Simulation summary

Calculations on an adatom of oxygen on the (111)-oriented copper surface (least tightly bound of 5 adsorbed O per cell (9.9 per nm²), on its energetically most favorable site, with the others kept on the surface) with rev-vdW-DF2 (remark: the layer reconstructs the surface, and other reconstructions may be lower; metastable, as a structure with a displaced host atom lies over 1 eV lower) yield a ν_min(O) (lowest of 3 modes, fixed host) of 259 cm-1, a median of the three oxygen vibration frequencies in the rigid-lattice approximation of 418 cm-1 and a largest of the three oxygen vibration frequencies in the rigid-lattice approximation of 571 cm-1.